BiAuRa2 (space group #225) by r2SCAN+rVV10 -> formation energy -0.92 eV atom⁻¹
HoTiTaO6 (space group Pna21) by r2SCAN, of the electrons alone, at long wavelengths -> refractive index n 2.270, birefringence Δn 0.131
Nb2Zr3Ge3B (space group #193) by DFT-r2SCAN -> total magnetic moment per atom 0.00 μB per atom
NaPo (space group P4/mmm) by r2SCAN+rVV10 -> mean atomic volume 29.9 Å³ per atom
InTeCl (space group C2/m) by r2SCAN+rVV10, averaged at 300 K -> avg. mh* 1.15 m₀
Mg2PBr (space group #166) by r2SCAN+rVV10 -> density 3.11 g cm⁻³, energy relative to the most stable decomposition products 70 meV/atom, E_coh 3.24 eV atom⁻¹
RbSb (space group #19) by r2SCAN+rVV10 -> CBM effective mass 0.47 m₀
Cd3PI3 (space group P-3m1) by r2SCAN+rVV10 -> mean atomic volume 32.1 Å³ per atom
NaTaO2 (space group P-6m2) by r2SCAN+rVV10 -> density 9.09 g cm⁻³, energy relative to the most stable decomposition products 14 meV/atom, E_coh 6.27 eV atom⁻¹
bismuth telluride iodide (space group #62) by r2SCAN+rVV10 -> mean atomic volume 37.8 Å³ per atom
Rb2TeBr4 (space group #123) by r2SCAN, of the electrons alone, at long wavelengths -> birefringence Δn 0.300, refractive index n 1.798
RbTl2GaF6 (space group Fm-3m) by DFT-r2SCAN (remark: without LO-TO splitting) -> highest optical phonon frequency at Γ 555 cm-1
Cu2As (space group P4/nmm) by isotropic Eliashberg theory in PBEsol -> superconducting transition temperature from isotropic Eliashberg theory 0.3 K
H2F5NO (space group #6) by the Bethe-Salpeter equation for an X-ray absorption spectrum (on r2SCAN's bands) -> σ_abs at the first N K-edge XAS peak (BSE) 17.281 Mb
HgHCO3 (space group #14) by HSE06+D3 -> calculated min. direct gap 4.72 eV, density 5.54 g cm⁻³, energy relative to the most stable decomposition products 11 meV/atom
KSrBi (space group P63/mmc) by r2SCAN+rVV10 -> formation energy -0.89 eV atom⁻¹